crystal, space group, case, method, remark, result
Ba2CN2Br2, C2/m, "tellurium-on-bromine substitution (TeBr), 1 in 8", GGA-PBEsol, -, net spin magnetization integrated over the cell 1 μ_B; largest on-site spin moment 0.572 μ_B
In2ScS4, Imma, "tin-on-indium substitution (SnIn) (4-fold site), 1 in 8", BEEF-vdW, doubtful: it includes the strain energy of another functional's geometry, substitution energy -0.02 eV
Al2S2Se, I4_1md, -, HSE, -, calculated electronic band gap 3.87 eV
Pt4Ti2ZrSi4, Imm2, -, r²SCAN, -, formation enthalpy -0.94 eV/atom
caesium auride oxide, P6_3/mmc, -, HSE, -, C44 0.44 GPa; Voigt-Reuss-Hill Poisson ratio ν_VRH 0.340
Ga3Zn7, P-1, "neutral zinc vacancy (VZn) (site 3 of 4), 30-atom cell, Ga-rich", vdW-DF-cx, doubtful: it includes the strain energy of another functional's geometry, E_f 0.45 eV
Zr3C(11-20) surface, R-3m, 8.1 Å film, r²SCAN, -, surface energy σ 2.11 J/m2
Sn3Ge5S2Se4Te2, I4mm, -, r²SCANh, doubtful: it includes the strain energy of another functional's geometry, mixing enthalpy with respect to P4mm Sn4SSe2Te and P4mm Ge4SSe2Te -15.56 meV per atom